Calculated properties

free-standing (001) slab of polar orthorhombic (Pca21) Hf0.5Zr0.5O2 with 6 cation layers, polar axis c, Hf and Zr in alternate planes, at +1.5% biaxial strain, with 1 × (OH⁻ added on the positive face and H⁺ added on the negative face) per 27 Å² cell / r2SCAN+rVV10 (remark: not checked against measurements) / distance between cation planes 1 and 2, counting from the positively polarised side 2.390 Å / distance between cation planes 2 and 3, counting from the positively polarised side 2.485 Å / distance between cation planes 3 and 4, counting from the positively polarised side 2.487 Å / distance between cation planes 4 and 5, counting from the positively polarised side 2.522 Å / distance between cation planes 5 and 6, counting from the positively polarised side 2.468 Å